CH₃C(O)CHC(CH₂)O/Rh(100) by optB88-vdW//rev-vdW-DF2 (remark: the same calculation in rev-vdW-DF2 missed its lab check) => formation energy taking CH₄(g), H₂O(g) and H₂(g) as reference states 3.73 eV
CCF₃/Ir(100) by r2SCAN+rVV10//rev-vdW-DF2 (remark: the same calculation in rev-vdW-DF2 missed its lab check) => formation energy taking CH₄(g), HF(g) and H₂(g) as reference states 2.59 eV